DFT results

Formula  System  Functional  Remark  Mean ICOHP of the intact Si–Si back bonds before modification, for surface Si bonded to 1 Cl of the added atoms [eV]  Mean ICOHP of the intact Si–Si back bonds after modification, for surface Si bonded to 1 added Cl [eV]
(2×1)-reconstructed Si(100) with OH/H-capped dimers (one of each per dimer, every OH on the same side of the row) after OH→Cl exchange of 2.5 per nm²  1.18 nm² cell  r²SCAN+rVV10  from a provisional projection  -5.39  -5.33